DFT results

hybrid DFT (HSE06) run on Mn3CoFe6Ni6 (I4mm), +3% [001] uniaxial strain, lateral dimensions fixed finished: calculated Eg = 0.00 eV
hybrid DFT (HSE06) run on Hf3Pt (Cmcm) finished: calculated Eg = 0.00 eV
HSE03+SOC run on SrAuAs (P-6m2), under biaxial strain of +2.4% in the (0001) plane finished: calculated Eg = 0.00 eV
HSE06+D3 run on ordered Ti0.25Zr0.75SSe (P3m1), -1% [1-100] uniaxial strain finished: calculated Eg = 0.81 eV
hybrid DFT (HSE06) run on GaSiO3 (P-31m), +1.5% shear strain between [1-100] and [0001] finished: calculated Eg = 5.40 eV
HSE03 run on ZrTiV3Fe (R3m) finished: calculated Eg = 0.00 eV
HSE06+D3(BJ) run on NbSn4S6Se4 (P3m1), [11-20]–[1-100] shear strain: +1.2% finished: calculated Eg = 0.00 eV
evGW0@r2SCAN run on La4NiO8 (Cmmm) finished: calculated Eg = 2.76 eV
r2SCAN+D3(BJ) run on C6H4S4 (P21/c) finished: calculated Eg = 1.42 eV
DFT (r2SCAN) run on Cu3InSnBi (R3) finished: calculated Eg = 0.00 eV
HSE06+D3(BJ) run on Hf2SnS4Se2 (P3m1), under biaxial strain of +1.5% in the (0001) plane finished: calculated Eg = 1.44 eV
vdW-DF3-opt1 run on Ti3MoCo3Al (P-6m2) finished: calculated Eg = 0.00 eV
SCAN+rVV10 run on Ta2V2C3 (R3m) finished: calculated Eg = 0.00 eV
MS1 run on ordered Mg0.4Zn0.6S (I-4m2) finished: calculated Eg = 3.14 eV
DFT (PBEsol) run on Mg3Pd4Ga2 (P-3m1), under biaxial strain of +1.2% in the (0001) plane finished: calculated Eg = 0.00 eV
hybrid DFT (HSE06) run on Rb2SrZn2S4 (C2/m), lattice fixed to that of Rb2CaZn2S4 finished: calculated Eg = 3.47 eV